Simulation summary

amorphous mixed oxide of indium, gallium and zinc in the atomic proportions 4:2:3, Zn atom (bonded to 4 O; to 5 O without the defect; 2.75 Å from the defect) at interstitial H (charge +1; as a hydroxyl; nearest metals Zn at 2.3 Å, Zn at 2.4 Å, Zn at 2.8 Å, In at 2.9 Å and Zn at 2.9 Å)
functional: LAK on r2SCAN geometries
remark: such values missed their lab check; a learned potential made the glass
quadrupole coupling C_Q of ⁶⁷Zn: -22.7 MHz

reaction CH* → C* + H* on Ru/Si-terminated CsCl-type RuSi(110)
functional: harmonic transition-state theory on RPBE//rev-vdW-DF2
remark: the surface itself rearranges
log10 of the forward rate constant in s⁻¹ (200 °C): 1.8
log10 of the forward rate constant in s⁻¹ (300 °C): 3.8
log10 of the forward rate constant in s⁻¹ (400 °C): 5.2
log10 of the backward rate constant in s⁻¹ (300 °C, per site at unit coverages): 8.0

hydroxylated monoclinic HfO2(-111) surface with terminal and bridging OH densities of 2.3 and 2.3 nm⁻², respectively, reaction O-H* + SiMe3Cl → O-SiMe3* + HCl (first ligand exchange), 1.31 nm² simulation cell
functional: r2SCAN+rVV10
remark: this method missed its lab check on barriers; a lower path may exist; the saddle may be that of another motion
activation barrier (from an intermediate): 1.11 eV
transition-state energy (relative to the separated reactants): 0.03 eV
reverse barrier (from an intermediate): 1.65 eV
overall barrier (largest rise from any state to a later one, desorption included): 1.25 eV

SiCl2OH/t-WSi2(112) (Si-terminated)
functional: rev-vdW-DF2
remark: some starts fell apart, so it may be short-lived
net Bader charge on the adsorbate: -0.57 e
work function change on adsorption (one adsorbate per 1.24 nm²): -0.18 eV
highest harmonic wavenumber of the adsorbate: 3583 cm-1

the reaction 2 Co(iPr-amd)2(g) + 9 Al(N(CH3)2)3(g) → Co2Al9(s) + 17 CH3CHCH2(g) + 35 HCN(g) + 93/2 H2(g), iPr-amd: N,N'-diisopropylacetamidinate
functional: RPBE//rev-vdW-DF2
remark: this method missed its lab check, putting depositions too far uphill
electronic reaction energy: 65.26 eV
reaction free energy with each gas at 1 bar (200 °C): -9.33 eV
reaction free energy with each gas at 1 bar (300 °C): -22.06 eV
reaction free energy with each gas at 1 bar (400 °C): -34.86 eV

the gas-phase dissociative ionization e⁻ + ReS2 → ReS⁺ + S + 2 e⁻
functional: r2SCAN-D4//ωB97X-D3(BJ)
remark: not checked against measurements
thermochemical threshold energy at 0 K: 13.34 eV

α-quartz SiO2 [No. 154], B-for-Si substitution (BSi), charge 0, spin 1/2, about C1 symmetry, nucleus: O with 2 Si at 1.60 to 1.62 Å, 2.59 Å from the atom with the most spin
functional: HSE06
principal ¹⁷O hyperfine value (smallest in size): 5.84 MHz
principal ¹⁷O hyperfine value (middle in size): 5.88 MHz
principal ¹⁷O hyperfine value (largest in size): -20.0 MHz
core-polarization part of the isotropic ¹⁷O hyperfine coupling: 6.90 MHz

pristine Cu(111), Co(CO)3(NO) adsorbed, 10 Pa gas pressure, 0.88 nm² cell
functional: transition-state theory on rev-vdW-DF2//r2SCAN+rVV10
remark: this method missed its lab check on desorption
log10 of the equilibrium fractional coverage by the intact molecule, ignoring reactions (250 °C): -9.7